Computed values

ZrIn2 [I4_1/amd, tetragonal] by r2SCAN meta-GGA → DOS within ~0.4 eV of E_F 0.369 states/eV per atom
Sr2Ir2O7 [Fd-3m], neutral Ir vacancy, 44-atom cell by SOGGA11 → DOS within ~0.4 eV of E_F 0.759 states/eV per atom, spin polarization near the Fermi level 4.86 %, total magnetic moment per cell 4.604 Bohr magnetons, maximum local spin moment 0.517 Bohr magnetons
YAuSi [Pnma, orthorhombic], neutral silicon antisite on the gold site, cell size N_atoms = 24 by BEEF-vdW → DOS within ~0.4 eV of E_F 0.426 states/eV per atom
Zr2TiSi2 [P4/mbm, tetragonal] by r2SCAN meta-GGA → DOS within ~0.4 eV of E_F 0.814 states/eV per atom